First-principles data

The reaction Si-CH3 + H2S → Si-SH + CH4 of one molecule with one Si-CH3 bond in OSG network (SiCOH) of composition Si22C22O33H66 with as many CH3 groups as silicon atoms (at one 1.84 Å bond picked as typical, with the attacked Si bonded to O at 1.63, O at 1.63, O at 1.63 and C at 1.84 Å, and the leaving C to 3 H and 1 Si at angles of 111°, 111° and 111° to the bond, at the transition state) was studied in r²SCAN+rVV10 (remark: the glass is a bond-switching model), where its q_Bader(attacked Si) equals 3.14 e, its QTAIM charge of the leaving C atom equals -0.50 e, its partial charge (Bader) on the molecule's S equals -0.48 e and its Bader effective charge of the H atom that undergoes transfer equals 0.10 e.